First-principles data

Crystal & Space group & Case & Method & Remark & Result \\
\hline
hexagonal vanadium disilicide (VSi$_{2}$) & P6$_{2}$22, #180 & interstitial S diffusion, on the way S takes a site of Si and pushes that atom out & r2SCAN+rVV10 on rescaled r2SCAN geometries & not checked against measurements; an unconverged hop may be higher; reaching this path from the most stable site may cost more & E$_{m}$ (3D diffusion, without ZPE) 0.92 eV; 3D diffusion barrier with r2SCAN zero-point correction 0.92 eV \\
SiHCl$_{2}$OH + H$_{2}$O → SiCl$_{2}$(OH)$_{2}$ + H$_{2}$ (gas-phase protonolysis) & - & - & ωB97X-D3(BJ) & - & entropy of activation at 298 K with respect to the free reactants (singlet channel, 1 bar standard state) -157.2 J/(mol K); ZPE(TS) − ΣZPE(isolated reactants) for the singlet path 0.6 kJ/mol \\
AlFI$_{2}$(ads) on NiAl(100) with Al termination & - & - & optB88-vdW//rev-vdW-DF2 & the same calculation in rev-vdW-DF2 missed its lab check & surface binding energy of the adsorbate, E$_{b}$ (negative if bound) -3.05 eV; formation energy (reference phases: Al(s), HF(g), HI(g), H$_{2}$(g)) -6.36 eV \\
amorphous phase of In-Ga-Zn-O with 10:1:1 cation stoichiometry & - & O atom (bonded to 3 In; 3.70 Å from the defect) at an O vacancy holding one H (charge +1; as H on metal; the missing O was bonded to 4 In; nearest metals In at 2.0 Å, In at 2.5 Å, In at 2.6 Å, In at 3.4 Å and In at 4.2 Å) & r²SCAN & not checked against measurements; a learned potential made the glass; without the cell's charged background, about 0.2 eV higher per unit of positive charge; with the core hole its sign may differ & initial-state ΔBE(O 1s) vs. the O mean in the defect-free film -0.09 eV; change in the atom's initial-state O 1s binding energy on introducing the defect -0.08 eV \\
[WF$_{2}$(OH)$_{4}$]²⁻ dissolved in water & - & octahedral, triplet & ωB97M-V/SMD//B3LYP-D4 with no outer waters & - & WBI_min(W–F) 0.42; highest tungsten–fluorine Wiberg bond order 0.47; lowest W–hydroxide bond order (Wiberg) 0.54; max Wiberg BO for W–hydroxo bonds 0.70 \\
OH⁻-mediated Ge–O cleavage of Ge(OH)$_{2}$F-OSiH$_{3}$, a cluster model of oxidized SiGe, in aqueous solution & - & 3 further explicit waters, etchant at 1 mol/L, an alternative to the lowest path found, associative path & ωB97M-V/C-PCM//B3LYP-D4 & this method missed its lab check & ΔG‡ at 25 °C (maximum rise in G from the reactants or any prior minimum) 51.8 kJ/mol \\
α-cristobalite SiO$_{2}$(101) surface with 4.9 single silanol groups per nm² & - & band of the Si-O stretch of OH bonded to Si (mixed with the motion of the slab's own bonds; the highest in wavenumber of 3 such; one mode per cell) at the reacting site after the step O-H* + SiPh(OMe)3 → O-SiPh(OMe)2* + MeOH, 1.6 nm² cell & r2SCAN+rVV10 & such values missed their lab check in r2SCAN+rVV10; the product may have lower forms & harmonic vibrational wavenumber ν̃ 1008 cm⁻¹; harmonic vibrational frequency upon H-to-D isotopic substitution 975 cm⁻¹ \\
Si3Ge (P-4m2) with Sb on 0.521% of the Si sites (1.9×10²⁰ cm⁻³) & - & ordered alloy, periodic array of neutral dopants, site beside 2 Si and 2 Ge, at the undoped r2SCAN lattice, site symmetry mm2, no spin-orbit coupling & r²SCAN & the same calculation in HSE06 missed its lab check; another form is close in energy, and other methods may prefer it & electron optical mass parallel to c for the rigid-band host at equal carrier concentration 0.311 m_0; m*$_{opt}$ ⊥ c (undoped host, rigid bands, same n) 0.581 m_0 \\
Ag diffusion along the coincidence interface of Cu(111) with two sheets of graphene & - & matched at 12:13 surface cells, rotated by 16.1°, graphene strained by -1.5% and -1.5% & RPBE+D4 & the same calculation in r2SCAN missed its lab check; an idealized interface & E$_{m}$ of the substitutional Ag–Cu vacancy pair along [-101] 0.84 eV; E$_{m}$ of the substitutional Ag–Cu vacancy pair along [1-21] 0.84 eV \\
one oxygen atom introduced into the amorphous NbN structure & - & in one cell, at the most stable site, with nearby atoms Nb 2.16, Nb 2.20, Nb 2.25, Nb 2.33 Å away, without zero-point energy & RPBE on rescaled r2SCAN geometries & not checked against measurements; a learned potential made the glass & solution energy per atom at the most stable site relative to triplet O$_{2}$ gas -3.43 eV \\
amorphous In-Ga-Zn oxide (In:Ga:Zn = 1:2:1) & - & O atom (bonded to 1 In, 2 Ga and 1 Zn; to 2 Ga and 1 Zn without the defect; 2.49 Å from the defect) at interstitial H (charge -1; as H on metal; nearest metals In at 1.7 Å, Ga at 1.8 Å, Ga at 2.5 Å, Zn at 3.1 Å and Ga at 3.4 Å) & HSE06 on r2SCAN geometries & such values missed their lab check; a learned potential made the glass; usually not the lowest form at this charge; includes a lasting rearrangement of the glass & ¹⁷O quadrupolar coupling constant C_Q -4.78 MHz \\
CH$_{3}$CH$_{2}$OH adsorbed on the Mo(110) surface with 2.3 preadsorbed Cp ligands per nm² & - & 1.75 nm² cell & RPBE//rev-vdW-DF2 & the same calculation in rev-vdW-DF2 missed its lab check on clean surfaces & surface binding energy of the adsorbate, E$_{b}$ (negative if bound) 0.36 eV \\
amorphous In-Ga-Zn oxide (In:Ga:Zn = 1:1:2) & - & Zn atom (bonded to 5 O; to 4 O without the defect; 2.23 Å from the defect) at interstitial H (charge -1; as a hydroxyl; nearest metals Zn at 2.2 Å, In at 2.4 Å, Zn at 2.4 Å, Zn at 2.7 Å and Zn at 3.0 Å) & r²SCAN & such values missed their lab check; a learned potential made the glass; it may ionize in a larger cell; metals trap two of the electrons, and in HSE06 such forms are almost never as stable as charge +1 & ⁶⁷Zn quadrupolar coupling constant C_Q -6.2 MHz; EFG asymmetry parameter η 0.60 \\
SiO$_{2}$ model cluster Si(OH)$_{2}$F-OSiH$_{3}$ at the second transition state of its silicon–oxygen bond scission by H$_{3}$PO$_{4}$ in aqueous medium & - & 1 further explicit water, etchant at 1 mol/L, associative path; at this point: H transfer & B3LYP-D4/C-PCM & - & Si–O distance to the leaving group 1.817 Å; magnitude of the imaginary frequency ν‡ 484 cm⁻¹ \\
Al$_{2}$O$_{3}$ on (001)-oriented Si & - & O atom (bonded to 1 Si at 1.67 Å and 1 Al at 1.85 Å with an angle of 134°; 3.7 Å from the defect's centre; 0.2 Å into the amorphous Al2O3 from the interface) at interstitial H (charge -1; 0.9 Å into the Si from the interface) in a stack & PBEsol ΔSCF on HSE06 geometries & atoms' shifts narrowly missed their lab check; one small model of the interface & O 1s binding energy shift with respect to the same atom without the defect -1.52 eV; ΔE$_{B}$^initial(O 1s) vs. the same atom without the defect -1.41 eV; final-state term of ΔE$_{B}$(O 1s) relative to the same atom in the defect-free model -0.11 eV \\
adsorbed SiH$_{3}$CH$_{3}$ on the Si-terminated (111) surface of C54-phase TiSi$_{2}$ at a CH$_{3}$CH(CH$_{3}$)O precoverage of 4.4 nm⁻² & - & 1.36 nm² cell & r2SCAN+rVV10//rev-vdW-DF2 & the same calculation in rev-vdW-DF2 missed its lab check on clean surfaces; the surface itself rearranges; the layer rearranges into a lower form than its reference; an adsorbed state may be short-lived; the search may have missed a lower arrangement of the layer; it binds differently on the clean surface & change in E$_{ads}$ with respect to the pristine surface (positive = less strongly bound) 0.26 eV \\
amorphous indium-zinc oxide (1:5 In:Zn) & - & Zn atom (bonded to 5 O; 2.77 Å from the defect) at interstitial H (charge +1; as a hydroxyl; nearest metals In at 2.5 Å, Zn at 2.5 Å, Zn at 2.6 Å, Zn at 2.8 Å and Zn at 2.8 Å) & HSE06 on r2SCAN geometries & such values missed their lab check; a learned potential made the glass; includes a lasting rearrangement of the glass & ⁶⁷Zn quadrupolar coupling constant C_Q 8.3 MHz \\
hexagonal zirconium boride (ZrB$_{2}$) & P6/mmm, #191 & substitutional Zn on the Zr site (Zn$_{Zr}$), rich limits set by the pure elements or spontaneous vacancies, ignoring other compounds & PBEsol on r2SCAN geometries & not checked against measurements; may not be converged with the cell's size & defect formation energy of dissolved Zn, Zr-rich chemical potentials, bulk Zn reference 4.76 eV; defect formation energy of dissolved Zn, B-rich chemical potentials, bulk Zn reference 1.52 eV \\
amorphous Ga-Zn oxide (Ga:Zn = 2:1) & - & Ga atom (bonded to 4 O; 3.14 Å from the defect) at interstitial H (charge +1; as a hydroxyl; nearest metals Ga at 2.4 Å, Zn at 2.4 Å, Ga at 2.6 Å, Ga at 3.1 Å and Ga at 3.3 Å) & r²SCAN & such values missed their lab check; a learned potential made the glass; the sign means little, as η is near 1 & ⁷¹Ga quadrupole coupling constant (C_Q) -13.5 MHz; EFG asymmetry parameter η 0.93 \\
gaseous Ni(CO)2(N2) & - & name: dicarbonyl(dinitrogen)nickel & binary-encounter-Bethe (BEB) theory on G0W0 levels//ωB97X-D3(BJ) & not checked against measurements & ionization rate constant K$_{iz}$ for Maxwellian electrons at T$_{e}$ = 2 eV 5.1e-16 m³/s; ionization rate constant K$_{iz}$ for Maxwellian electrons at T$_{e}$ = 3 eV 3e-15 m³/s; ionization rate constant K$_{iz}$ for Maxwellian electrons at T$_{e}$ = 5 eV 1.6e-14 m³/s; ionization rate constant K$_{iz}$ for Maxwellian electrons at T$_{e}$ = 10 eV 7.9e-14 m³/s \\
Zr–O bond cleavage in Zr(OH)$_{3}$-OZr(OH)$_{3}$ (a cluster model of ZrO$_{2}$) by OH⁻ in aqueous solution & - & no further explicit waters, etchant at 1 mol/L, hydrolysis & ωB97M-V/SMD//B3LYP-D4 & this method missed its lab check; the metal has fewer neighbors than in many solids, so may react far more easily than its film; the metal may hold too few waters; with so few waters the barrier may be far off; ωB97M-V's barriers on metals are below measured ones; forms with a further bridge, which can be much lower, were left out & ΔG‡ at 25 °C (maximum rise in G from the reactants or any prior minimum) 82.6 kJ/mol; decadic logarithm of the Eyring–Polanyi rate per bond in s⁻¹ at 25 °C with etchant at 1 mol dm⁻³ -1.7 \\
Ta_5 cluster supported on a MoSe$_{2}$ monolayer & - & lowest form found, unreacted with the surface & rev-vdW-DF2 & the same calculation in r2SCAN+rVV10 missed its lab check; a larger cell may hold a lower, longer shape; rests on an intact structure that is metastable against reacting with the surface & energy gain per atom on clustering of isolated adatoms (positive if clustering is favorable) 3.04 eV; reaction energy for cluster(N) → cluster(N−1) + isolated adatom, all adsorbed 4.13 eV; ΔE per atom relative to bulk metal 2.88 eV; cluster binding energy per atom with respect to atoms in vacuum (> 0 if bound) 5.37 eV; energy required to break up into separate 3- and 2-atom clusters on the surface 5.39 eV \\
aqueous conversion of [Zr(C6H5O)(OH)3(H2O)2] (distorted octahedral, singlet, ligand bound by 1 phenolic O) to [Zr(C6H5O)(OH)3(H2O)3] (pentagonal bipyramidal, singlet, ligand bound by 1 phenolic O) & - & balanced by liquid water; ligand, in any protonation state: phenolate & r2SCAN-D4/SMD//B3LYP-D4 with no outer waters & not checked against measurements & standard-state Gibbs free energy change (25 °C) 34.0 kJ/mol \\
bare GaN(10-10) surface & - & etch step *GaCl + Cl2(g) → *GaCl-Cl + Cl (on 1 N), where Cl is shared with Ga (Cl2 splitting its Cl-Cl bond; once the site has reacted with 1 Cl2), 0.99 nm² cell & r2SCAN+rVV10 & not checked against measurements; a barrierless path may exist; a higher saddle may lie on the way; a lower path may exist; the saddle covers only a later part of the step & reaction barrier with respect to the path's starting point 0.57 eV; energy of the transition state relative to the isolated reactants -2.38 eV \\